Calculated properties

| crystal | space group | method | remark | ΔE_mix vs. P212121 BaGeO3 and P212121 BaSiO3 [meV atom⁻¹] |
|---|---|---|---|---|
| Ba4Si3GeO12 | P1 | r2SCAN0 | doubtful: it includes the strain energy of another functional's geometry | 2.281 |